Simulation summary

Formula & Symmetry & Functional & Result \\
\hline
Sc₄TaRu₅ & #123 & DFT (r2SCAN) & DOS(E_F) 0.49 per eV per atom \\
CaNiIn₄ & #51 & DFT (r2SCAN) & ρλ figure of merit along the worst transport axis 30.1 ×10⁻¹⁶ Ω m² \\